Calculated properties

cubic AlInCs2F6 in #225 | HSE06, on r2SCAN's cells | rate of change of the HSE06 band gap with pressure: -61.2 meV per GPa | V(dE_g/dV) from HSE06: 2.59 eV
orthorhombic Ga6Au2Co in #71 | r2SCAN | density ρ: 9.30 g/cm³ | crystal binding energy relative to isolated atoms: 3.38 eV/atom | total DOS at the Fermi energy: 0.36 per eV per atom
orthorhombic CdAuNa in #62 | r2SCAN | ΔHf: -0.32 eV/atom
Hg6B8O15 in Cmcm | r2SCAN+rVV10 | ΔHf: -1.87 eV/atom